With r2SCAN meta-GGA, we obtain for Ba2PtTiO6 (space group Fm-3m) a volumetric mass density of 7.91 g/cm3, a ΔE vs. competing phases of 19 meV/atom and an atomization energy per atom of 5.71 eV atom⁻¹.
Calculations on RbK3BH4 (space group P-4m2) with r2SCAN meta-GGA yield an intrinsic resistivity at 300 K of 16.5 micro-ohm cm.
With r2SCAN meta-GGA, we obtain for NiZnAs (space group F-43m) an intrinsic resistivity at 300 K of 18.9 micro-ohm cm.
Calculations on AgLa$_{4}$LiO$_{8}$ (space group Cmmm, No. 65) with r2SCAN meta-GGA yield an effective mass of electrons of 1.22 mₑ.
Calculations on LiPd$_{2}$Ti (space group P4/mmm, No. 123) with r²SCAN, from the optical spectrum yield a free-carrier plasma frequency ω$_{p}$ of 4.36 eV.
Calculations on LuThNH3 (space group P3m1) with r²SCAN with the coupling to phonons yield an electronic specific heat coefficient γ calculated with r2SCAN of 11.53 mJ/(mol K²).
Calculations on B$_{3}$Rh$_{6}$SiTi (space group P$\bar{6}$m2, No. 187) with r2SCAN meta-GGA yield a volume of 11.8 Å³/atom.
With r²SCAN+U, we obtain for F$_{2}$Fe (space group Pbca, No. 61) a magnetic moment per atom of 0.00 μ_B/atom. Measurements on F2Fe (amorphous) find a saturation moment per atom of 1.3 μB (film, approximate; saturated at high field, below 21 K, magnetization).
With r²SCAN+rVV10, we obtain for BeF$_{2}$ (space group P6$_{3}$mc, No. 186) a static dielectric constant of 2.6.
Calculations on BaO$_{6}$TaV (space group Pc, No. 7) with r2SCAN meta-GGA yield a static dielectric constant of 35.9.
With r²SCAN+rVV10, we obtain for K2Be2TeS4 (space group Cmcm) a ΔE$_{f}$ of -1.02 eV atom⁻¹.
With DD-r²SCANH, we obtain for BeV2O6 (space group C2) a minimum direct energy gap less the fundamental gap with the dielectric-dependent hybrid DD-r²SCANH of 0.04 eV.